{"compound": "CuInMgPt", "space_group": "No. 216", "system": "Ni on the Cu site, site fraction 1/8", "method": "HSE06", "substitution energy E_sub [eV]": 0.0}
{"compound": "Al3Co", "space_group": "No. 194", "system": "neutral vacancy on the Co sublattice, simulation box of 32 atoms", "method": "HSEsol", "density of electronic states g(E) within roughly 0.4 eV on either side of the Fermi level [states/eV per atom]": 0.194}
{"compound": "(1 1 0) Ba5Bi5Ga2 surface", "space_group": "No. 12", "system": "thickness t = 9.0 Å", "method": "r2SCAN", "mean distance to the closest neighbouring atom [Å]": 3.072, "film thickness (nucleus to nucleus) [Å]": 8.196, "shortest nearest-neighbor distance [Å]": 2.667}
{"compound": "GaAl2As3", "space_group": "Pm", "method": "HSE06", "calculated widest gap in the density of states around E_F [eV]": 2.084, "calculated energy separation between the highest filled and lowest empty states [eV]": 2.084}
{"compound": "alpha-Sn", "space_group": "Fd-3m", "system": "Mo substituting for Sn, 1 in 32", "method": "r2SCAN", "cell spin magnetic moment [μB]": 2.015, "largest local spin magnetic moment μ_spin [μB]": 1.944}
{"compound": "(0 1 0) B4Mn2Ta surface", "space_group": "No. 71", "system": "thickness t = 4.7 Å", "method": "r2SCAN", "remark": "doubtful: it includes the strain energy of another functional's geometry", "surface energy γ [J/m2]": 3.5}
{"compound": "(0 1 0) Al2As4Ga3P surface", "space_group": "No. 8", "system": "thickness t = 4.0 Å", "method": "HISS+SOC", "ionisation energy [eV]": 6.2}
{"compound": "TaPd", "space_group": "P4/nmm", "system": "(110) surface, 4.6 Å film", "method": "r2SCAN", "density of electronic states g(E) within roughly 0.2 eV on either side of the Fermi level [states/eV per atom]": 1.110}
{"compound": "Y2PdGa", "space_group": "Fm-3m", "system": "neutral Pd-on-Y antisite, 32-atom cell", "method": "HISS", "density of electronic states g(E) within roughly 0.4 eV on either side of the Fermi level [states/eV per atom]": 0.476}
{"compound": "Cd4Mg2S5Se", "space_group": "No. 8", "system": "Mn on the Cd site (site 2 of 4), site fraction 1/12", "method": "RS-DDH", "calculated widest gap in the density of states around E_F [eV]": 3.071, "calculated energy separation between the highest filled and lowest empty states [eV]": 3.071, "cell spin magnetic moment [μB]": 5, "largest local spin magnetic moment μ_spin [μB]": 4.466}
{"compound": "Ca2MgS3", "space_group": "P-3m1", "system": "(10-10) surface, 10.1 Å film", "method": "PBEsol+D3(BJ)", "ionisation energy [eV]": 5.1}
{"compound": "MoCu", "space_group": "P4/mmm", "system": "(110) surface, 5.4 Å film", "method": "PBEsol", "density of electronic states g(E) within roughly 0.2 eV on either side of the Fermi level [states/eV per atom]": 1.469}
{"compound": "CdCs2S2", "space_group": "No. 72", "system": "neutral S self-interstitial, simulation box of 50 atoms", "method": "HSE06", "calculated widest gap in the density of states around E_F [eV]": 3.261, "calculated energy separation between the highest filled and lowest empty states [eV]": 3.261}
{"compound": "NbO", "space_group": "No. 221", "system": "Mg on the Nb site, site fraction 1/12", "method": "PBEsol", "substitution energy E_sub [eV]": 0.4}
{"compound": "Ba2Pd4InSn3", "space_group": "P-4m2", "system": "neutral Pd vacancy (site 2 of 3), 30-atom cell", "method": "r2SCAN+SOC", "density of electronic states g(E) within roughly 0.4 eV on either side of the Fermi level [states/eV per atom]": 0.574}
{"compound": "(1 0 0) C4Hf5N surface", "space_group": "No. 12", "system": "thickness t = 4.7 Å", "method": "r2SCAN", "density of electronic states g(E) within roughly 0.2 eV on either side of the Fermi level [states/eV per atom]": 0.830}